Bi2 Se3 (R-3m, rhombohedral) by DEVSIM, from AMSET on HSE06's bands (remark: with a gap too narrow to bar tunnelling) → on-state current of the n-type transistor 501 μA/μm
Y2GeI2 (R-3m) by DEVSIM, from AMSET on HSE06's bands (remark: with a gap too narrow to bar tunnelling) → on-state current of the n-type transistor 655 μA/μm